First-principles data

Compound	System	Method	Remark	Vineyard hopping prefactor ν across [-110] [THz]	Magnitude of the imaginary frequency at the saddle point, across [-110] [THz]
Pt vacancy at the Si-terminated Pt2Si(110) surface (I4/mmm structure)	lowest-energy termination, no surface reconstruction	DFT (r2SCAN)	not checked against measurements; may not be converged with the cell's size	13	1.1